Computed values

Crystal	System	Theory	Remark	Result
the reaction Mo(CH2CHCH2)Cp(CO)2* + H* → Mo(CH2CHCH2)(CO)2* + CpH* on Mo(321) precovered with 10.8 H per nm²	1.67 nm² cell	rev-vdW-DF2	the barrier may be too high, as the path starts above the reactants' lowest state; a lower path, on which other bonds change too, may exist; the barrier may be too low, as DFT didn't follow the whole path; DFT didn't follow the whole path	TS Mo···C distance (bond cleavage) 2.40 angstrom; r(C···H) of the newly forming bond in the transition structure 1.52 angstrom; imaginary frequency of the transition state (magnitude, rigid slab) 945 cm^-1; net Bader charge of the adsorbate at the transition state -2.67 e; zero-point energy correction to the forward activation energy 0.03 eV
reaction Mo(cyclo[CCHCHCHCH])* → Mo* + cyclo[CCHCHCHCH]* on Mo/Si-terminated tetragonal MoSi2(110)	-	rev-vdW-DF2	DFT didn't follow the whole path	TS Mo···C distance (bond cleavage) 2.91 angstrom; imaginary frequency of the transition state (magnitude, rigid slab) 52 cm^-1; net Bader charge of the adsorbate at the transition state -1.02 e; zero-point energy correction to the forward activation energy -0.01 eV